{"compound": "the reaction OBO* → BO* + O* on Mo(321)", "method": "r2SCAN+rVV10//rev-vdW-DF2", "remark": "the same calculation in rev-vdW-DF2 missed its lab check", "activation barrier from the adsorbed reactant [eV]": 0.87}
{"compound": "β-Si3N4", "space_group": "P63/m", "system": "O-on-N substitution complexed with the N vacancy, charge -1, Cs symmetry, atom: the defect's O, with 2 Si as neighbours", "method": "r2SCAN", "bond angle Si-O-Si [degrees]": 130}
{"compound": "reaction Ru(CH3)Cp(CO)2* → RuCp(CO)2* + CH3* on Ru(0001)", "method": "harmonic transition-state theory on optB88-vdW//rev-vdW-DF2", "remark": "the same calculation in rev-vdW-DF2 missed its lab check on barriers; it probably has a faster way to split", "log10 of the forward rate constant in s⁻¹ (200 °C)": 9.1, "log10 of the forward rate constant in s⁻¹ (300 °C)": 9.8, "log10 of the forward rate constant in s⁻¹ (400 °C)": 10.3, "log10 of the backward rate constant in s⁻¹ (300 °C, per site at unit coverages)": -0.7, "log10 of the reaction probability per collision from the gas (300 °C)": 0.0}
{"compound": "monoclinic HfO2", "space_group": "P21/c", "system": "interstitial W, charge +1, spin 1/2, about C1 symmetry, nucleus: Hf with 7 O at 2.07 to 2.31 Å and 1 W at 2.59 Å, 2.59 Å from the atom with the most spin", "method": "PBEsol on HSE06 geometries", "remark": "hardly checked against measurements for such a metal; the isotropic part lacks core polarization", "isotropic ¹⁷⁷Hf hyperfine coupling a [MHz]": 3.53, "axial ¹⁷⁷Hf hyperfine coupling b (A∥ = a + 2b) [MHz]": 1.32}